Computed values

r2SCAN+rVV10 run on clean (100) surface of TiN, reaction [C4H9S]* + AlHMe2 → Me* + [C4H9S]AlHMe (AlHMe2 = hydridodimethylaluminium) at a full inhibitor layer of butanethiol (bound by BuSH → C4H9S* + ½ H2; 5.6 per nm²), 1.78 nm² supercell (remark: not checked against measurements; other bonds change too; the reference layer relaxed to a lower form; the top may be a constrained point on the way into the layer) finished: apparent activation energy relative to the separated reactants = 0.84 eV
ωB97M-V//r2SCAN+rVV10 run on a-SiO2 with an OH site density of 4.1 sites/nm², reaction AlHMe2 → AlC2H6* + H* (AlHMe2 = hydridodimethylaluminium) at a full inhibitor layer of (dimethylamino)trimethylsilane (bound by SiMe3(NMe2) + H* → SiC3H9* + C2H7N; 2.8 per nm²), less one molecule per cell,, 1.45 nm² supercell (remark: not checked against measurements; one patch of a glass that a learned potential made; the slab has a lower form) finished: apparent activation energy relative to the separated reactants = -0.20 eV, activation barrier from the adsorbed state = 0.78 eV, change in transition-state energy due to the inhibitor (inhibited − uninhibited, most favorable site on each) = -0.03 eV, ΔE_rxn (separated reactants → adsorbed products) = -1.38 eV
r2SCAN+rVV10 run on clean W(110) surface, reaction HfCp(NMe2)3 → Hf(C5H5)(NMe2)2* + NMe2* (HfCp(NMe2)3 = (cyclopentadienyl)tris(dimethylamido)hafnium) at a full inhibitor layer of (dimethylamino)dimethyl(octyl)silane (bound by SiMe2(nOct)(NMe2) → SiC11H26N* + CH3*; 1.3 per nm²), 1.48 nm² supercell (remark: not checked against measurements; the inhibitors move aside, over an unknown barrier) finished: ΔE_rxn (separated reactants → adsorbed products) = 0.74 eV
rev-vdW-DF2//r2SCAN+rVV10 run on clean Cu(111) surface, reaction [C5H7O2]* + HfCp(OMe)3 → OMe* + [C5H7O2]Hf(C5H5)(OMe)2* (HfCp(OMe)3 = (cyclopentadienyl)trimethoxohafnium) at a full inhibitor layer of acetylacetone (enol) (bound by Hacac → C5H7O2* + ½ H2; 2.7 per nm²), 1.48 nm² supercell (remark: not checked against measurements; a product has no bond to the surface, and might desorb) finished: ΔE_rxn (separated reactants → adsorbed products) = -0.82 eV
transition-state theory on ωB97M-V//r2SCAN+rVV10 run on a-HfO2 with an OH site density of 6.7 sites/nm², trimethylindium adsorbed on a full inhibitor layer of butanethiol (bound by BuSH + OH* → C4H9S* + H2O; 3.3 per nm²), supercell area 1.19 nm², p_gas = 10 Pa (remark: not checked against measurements; one patch of a glass that a learned potential made; with estimated vibrations) finished: log10 of the equilibrium fractional coverage by the intact molecule at 250 °C, ignoring reactions = -5.8
RPBE//r2SCAN+rVV10 run on clean Ru(10-10) surface, reaction C5H14NSi* → CH2* + C4H12NSi* at a full inhibitor layer of (dimethylamino)trimethylsilane (bound by SiMe3(NMe2) → SiC5H14N* + ½ H2; 2.2 per nm²), 0.92 nm² supercell (remark: r2SCAN+rVV10 missed its lab check on layers' densities and losses; its electronic state is in doubt; r2SCAN+rVV10's magnetism here may be an artefact) finished: reaction barrier = 0.21 eV